Computed values

unsupported 8-cation-layer Hf0.5Zr0.5O2 (100) slab cleaved from the tetragonal P42/nmc phase, indexed on a 3.6 × 3.6 × 5.2 Å cell, Hf and Zr in alternate planes, in-plane lattice relaxed, with areas as cut, bare by one-shot HSE06 on r²SCAN+rVV10 orbitals and geometries (remark: not checked against measurements; the film left that phase as it relaxed, and what it became depends on the search; the k-mesh can miss a band edge) -> average ionization potential of the two surfaces 7.61 eV, electron affinity E_vac − EC (avg. of both sides) 1.98 eV, calculated Eg (counting any surface states) 5.63 eV
amorphous GaZnO_x (Ga/Zn = 1/1), O atom (bonded to 1 Ga and 2 Zn at 1.80 to 1.93 Å) (the lower in coupling of 2 such), quenched structure 1, no defects by LAK on r²SCAN geometries (remark: such values missed their lab check; a learned potential made the glass) -> nuclear quadrupole coupling constant C_Q of ¹⁷O 4.33 MHz
splitting of Co(CO)(NO)* into Co(NO)* + CO* on the mixed cobalt/silicon-terminated CoSi2(110) surface by optB88-vdW//rev-vdW-DF2 (remark: this method puts whole depositions too far uphill) -> reaction energy relative to isolated adsorbed species, without coadsorbate interactions -0.64 eV
interstitial O in non-crystalline In-Ga oxide of metal ratio In:Ga = 3:1, at a site where it rests at charge 0 as a peroxide ion, with O bonded to In at 2.13 Å, In at 2.32 Å, In at 2.38 Å, and O bonded to In at 2.14 Å, In at 2.15 Å, Fermi level at the conduction band minimum, against ½O2 by DD-PBE0 (remark: a learned potential made the glass; not checked against measurements, and a related check on crystals missed; a single hole may be bound too weakly; one site in one model; includes a lasting rearrangement of the glass) -> formation energy in charge state -1 0.24 eV